an intermediate of the gas-phase insertion NbF5 + GeH2 → Nb(GeH2F)F4, singlet, with both the old and the new bonds by PBE0-D3(BJ)//ωB97X-D3(BJ) (remark: not checked against measurements) → relative enthalpy ΔH at 298 K (isolated reactants taken as zero) -92.5 kJ/mol
the reactant complex of the gas-phase oxidative addition Pt(CH3)2(CO) + CH3OH → PtH(CH3O)(CH3)2(CO), singlet by ωB97M-V//ωB97X-D3(BJ) (remark: not checked against measurements) → relative enthalpy ΔH at 298 K (isolated reactants taken as zero) -73.8 kJ/mol
reactant complex (RC) for the ligand-exchange reaction SiH2ClCH3 + Al(CH3)3 → SiH2(CH3)2 + Al(CH3)2Cl in the gas phase, in the singlet electronic state by r2SCAN-D4//ωB97X-D3(BJ) (remark: not checked against measurements) → relative enthalpy ΔH at 298 K (isolated reactants taken as zero) -29.3 kJ/mol
encounter complex of InF3 and CH3CH(CH3)OH in the gas-phase protolysis yielding In(CH3CH(CH3)O)F2 and HF, in the singlet electronic state by r2SCAN-D4//ωB97X-D3(BJ) (remark: not checked against measurements) → relative enthalpy ΔH at 298 K (isolated reactants taken as zero) -123.5 kJ/mol
post-reaction complex of the ligand exchange RuF5 + GeH4 → RuHF4 + GeH3F in the gas phase, quartet state by ωB97M-V//ωB97X-D3(BJ) (remark: not checked against measurements) → relative enthalpy ΔH at 298 K (isolated reactants taken as zero) -213.8 kJ/mol
the reactant complex of the gas-phase ligand exchange ScCp2Cl + SiH3N(CH3)2 → Sc(N(CH3)2)Cp2 + SiH3Cl, singlet by PBE0-D3(BJ)//ωB97X-D3(BJ) (remark: not checked against measurements) → relative enthalpy ΔH at 298 K (isolated reactants taken as zero) -54.7 kJ/mol
the reactant complex of the gas-phase ligand exchange ScBr3 + SiH2I2 → ScBr2I + SiH2BrI, singlet by ωB97M-V//ωB97X-D3(BJ) (remark: not checked against measurements) → relative enthalpy ΔH at 298 K (isolated reactants taken as zero) -70.5 kJ/mol
pre-reaction complex of the gas-phase insertion IrCl3 + SiCl2 → Ir(SiCl3)Cl2, triplet state by ωB97M-V//ωB97X-D3(BJ) (remark: not checked against measurements; strong spin-orbit coupling is left out) → relative enthalpy ΔH at 298 K (isolated reactants taken as zero) -197.1 kJ/mol